Calculated properties

## Ba2BiTaO6 [Pmm2]
r²SCAN results
average volume per atom: 18 Å^3/atom